We ran PET-MAD corrected by r2SCAN on ScTiB4 (P6/mmm) (temperature: 1600) and found that its thermal expansion anisotropy (α_max − α_min along the cell axes) from 300 K to 1600 K in MD with a DFT-corrected potential is 1.9 10⁻⁶/K.